DFT results

| compound | symmetry | case | method | remark | density of states within about 0.2 eV of the Fermi level [states/eV per atom] |
|---|---|---|---|---|---|
| tetragonal Ir3Ru | P4/mmm, No. 123 | (110)-oriented surface, film 5.7 angstroms in thickness | r²SCAN | doubtful | 1.213 |